At the DD-PBE0 on HSE06 geometries level, a W substitutional in diamond (C) (charge -1, spin 1/2, about D2d symmetry, nucleus: C with 3 C at 1.50 Å and 1 W at 1.86 Å, 1.86 Å from the atom with the most spin, mean of 4 alike) shows an isotropic ¹³C hyperfine coupling a of -13.6 MHz, an axial ¹³C hyperfine coupling b (A∥ = a + 2b) of 0.60 MHz and a net spin on the atom (in its Voronoi cell) of 0.026 electrons.